First-principles data

orthorhombic OSTa [Cmmm, #65]; PBE; bulk modulus 170 GPa
GaN, +2% (0001) biaxial strain, out-of-plane dimension fixed; r²SCAN; strain energy 13.48 meV/atom; mean in-plane stress (negative in compression) 9.055 GPa
rhombohedral LaNd [R-3m, #166], +1.5% (0001) biaxial strain, out-of-plane dimension fixed; PBEsol; total magnetic moment per atom 2.06 μB/atom
beta-AlNi, [111] axis strained uniaxially by +1%; EAM (force field); strain energy 0.639 meV/atom; uniaxial tensile stress (negative in compression) 1.505 GPa
HfZrW4 [F-43m], +1.5% biaxial strain in the (001) plane; LDA; computed energy band gap 0.00 eV
monoclinic MnPS3 [C2/m, #12], ε_biax = +2.4% in the (001) plane; rev-vdW-DF2; mean atomic volume 20.7 Å³/atom
monoclinic Ni3Sb2Sn2 [Cm, #8], ε_biax = +3% in the (001) plane; PBEsol; DOS within ~0.2 eV of EF 0.455 states/eV per atom; strain energy 16.87 meV/atom; mean in-plane stress (negative in compression) 4.864 GPa
PtNiGeSi [Pm], at 7.5 GPa; PBEsol; computed energy band gap 0.00 eV
rhombohedral AsGa6N5 [R32, #155]; LDA; computed energy band gap 0.00 eV
trigonal Ga2NP [P3m1, #156], pressurized to 5 GPa; LAK; DOS within ~0.2 eV of EF 0.043 states/eV per atom
tetragonal Ba2MnO6V [P4/mmm, #123]; PBEsol; DOS within ~0.2 eV of EF 0.207 states/eV per atom; DOS spin polarization near EF -19.93 %; isotropic shear modulus μ (Hill approximation) 111.8 GPa; VRH Young's modulus 274.5 GPa; c11 290.2 GPa; c12 107.5 GPa
SbGa2AlN4 [P-42m]; revTPSS; DOS within ~0.2 eV of EF 0.292 states/eV per atom
ZnTiH6 [R-3m], at 20 GPa; PBEsol; mean atomic volume 5.1 Å³/atom
rhombohedral K6NbSe8V [R3, #146]; PET-MAD-S 1.6 (machine-learned potential); E_f -1.30 eV atom⁻¹
W2SSe3, sheet; HSE06@PBE (remark: doubtful); electron affinity χ 3.49 eV
HfSiC2 [P3m1]; MACE-MPA-0+D3(BJ) (machine-learned potential); lowest Γ-point phonon frequency excluding acoustic modes (imaginary reported as negative) -26.56 cm⁻¹